At the r2SCAN meta-GGA level, HfPtNiSi2 in No. 119 shows an average volume per atom of 14.6 Å³/atom.
At the SCAN level, RbKO2 in C2/c (remark: doubtful) shows a hole effective mass (harmonic mean over directions) of 8.047 m_e.
At the r2SCAN meta-GGA level, Sc6AlN7 in No. 139 shows a hole effective mass (harmonic mean over directions) of 0.352 m_e.
At the DFT (PBEsol) level, CsLiSnCl6 in No. 149 shows a ΔH_f of -1.49 eV per atom.